Calculated properties

| compound | space group | case | theory | remark | result |
|---|---|---|---|---|---|
| SnGePb3 | Cm | - | PBEsol | - | mass per unit volume 7.585 g/cc; mean nearest-neighbour distance 2.752 Å; unit cell dimension a 15.33 Å; lattice parameter b 4.646 Å; c-axis length 11.41 Å; β angle of the conventional unit cell 118.9 deg |
| 1T-HfS2 | P-3m1 | - | PBE+D3(BJ) | - | wavenumber of the lowest-lying optical phonon at the Brillouin zone centre (negative if imaginary) 156.7 cm^-1 |
| Ge3SSe2 | #164 | - | PBEsol | - | Voigt–Reuss–Hill shear modulus 50.62 GPa; aggregate Young's modulus Y (VRH) 121.9 GPa; stiffness matrix element C11 132.2 GPa; stiffness matrix element C12 27.86 GPa; stiffness matrix element C13 46.07 GPa; stiffness matrix element C33 113.0 GPa |
| CrTaSe4 | - | 2D form | optB88-vdW | - | magnetic moment per atom 0.43 μB per atom |
| Sn2Sb2O5 | #164 | - | rVV10 | - | formation enthalpy -1.03 eV/atom |
| tetragonal CsO2 | #139 | - | r2SCAN | doubtful: two programs disagree under PBEsol | distance from oxygen to the closest atom in its first coordination shell 1.342 Å; d_max from O to its first coordination shell 1.342 Å |
| Mo2SSe3 | #187 | +1.5% biaxial strain in the (0001) plane | GFN1-xTB (tight binding) | doubtful: it relaxed to a cell whose proportions differ from the given one's by over 8% | volume 20.1 Å3/atom |
| InPb4Te5 | #139 | -3% uniaxial strain along [100] | PBEsol | - | volume 32.3 Å3/atom |